1. gaseous SeF4, name: selenium tetrafluoride: G0W0@ωB97X-D3(BJ)//ωB97X-D3(BJ) (remark: not checked against measurements) binding energy of occupied level 8 (counted from the highest, with levels of like energy grouped) 25.3 eV, binding energy of occupied level 9 (counted from the highest, with levels of like energy grouped) 36.9 eV, binding energy of occupied level 10 (counted from the highest, with levels of like energy grouped) 38.6 eV, binding energy of occupied level 11 (counted from the highest, with levels of like energy grouped) 39.9 eV